At the DFT-HSE06 level, ordered PbSi₀.₅Ge₀.₅C (space group P3m1, trigonal) shows a calculated band gap of 0.00 eV. At the DFT-r2SCAN level, Mg₂Cd₃ZnTe₆ (space group C222, orthorhombic) shows a calculated band gap of 1.81 eV. According to rev-vdW-DF2, Nb4ZnSnC2 (space group P-6m2) has a calculated band gap of 0.00 eV. At the DFT (LDA) level, Ba₂NF (space group R3̄m, rhombohedral) (at a pressure of 6 GPa) shows a calculated band gap of 0.49 eV. According to DFT-HSE06, 9R Cu has a calculated band gap of 0.00 eV. Experimentally, Cu (Fm-3m) has a band gap of 0 eV (a metal, no gap). At the DD-r2SCANH level, AlB2N3 (space group P63mc) (at 12 GPa) shows a calculated band gap of 5.94 eV. At the DFT-HSE06 level, La₂PtPdP₂ (space group P6̄m2, hexagonal) (+1% biaxial strain parallel to (0001)) shows a calculated band gap of 0.00 eV. At the DFT-r2SCAN level, Ti₃Zn₆SiGe₂ (space group C2/m, monoclinic) shows a calculated band gap of 0.00 eV. According to DFT-HSE06, Ag₃Co (space group I4/mmm, tetragonal) (remark: not the ground state) has a calculated band gap of 0.00 eV. At the HSE12s+SOC level, ScZn₃InO₆ (space group R3m, rhombohedral) (at a pressure of 2 GPa) shows a calculated band gap of 3.48 eV. According to DFT-HSE06, BaScPd₂Ga₂ (space group P3̄m1, trigonal) (at the lattice parameters of BaYPd₂Ga₂) has a calculated band gap of 0.00 eV. According to evGW@r2SCAN, Li₂NaInCl₆ (space group R3, rhombohedral) has a calculated band gap of 7.34 eV. According to DFT (LDA), Cd4Zn2SeS3Te2 (space group C2) (-3% biaxial strain in the (001) plane) has a calculated band gap of 0.43 eV. According to ωB97X, Ba₂CaPbTe₄ (space group P2/m, monoclinic) has a calculated band gap of 6.59 eV. According to DFT-HSE06, RhAl₅ (space group P4/mmm, tetragonal) has a calculated band gap of 0.00 eV. According to BLYP, beta-MoSi2 (space group P6222) (+2.4% biaxial strain in the (10-10) plane) (remark: doubtful: the gap is so narrow that the bands may be crossed or inverted) has a calculated band gap of 0.09 eV. At the DFT-HSE06 level, CdAl₄P₄Se (space group R3m, rhombohedral) shows a calculated band gap of 2.29 eV. At the MS-B86bl level, AgSn₂ (space group Fm3̄m, cubic) shows a calculated band gap of 0.00 eV. According to DFT-HSE06, V2Si (space group I4/mcm) has a calculated band gap of 0.00 eV. According to DFT-r2SCAN, BaRhSnGe₂ (space group I4mm, tetragonal) has a calculated band gap of 0.00 eV. According to DFT-HSE06, Sc2RuAl (space group Fm-3m) has a calculated band gap of 0.00 eV. According to PBEsol+DMFT, VAg₄ (space group Fmmm, orthorhombic) has a calculated band gap of 0.00 eV. According to DFT-PBEsol, V₂GaN (space group P6₃/mmc, hexagonal) has a calculated band gap of 0.00 eV. According to r2SCAN+SOC, HgSnSe (space group Cmme, orthorhombic) has a calculated band gap of 0.00 eV.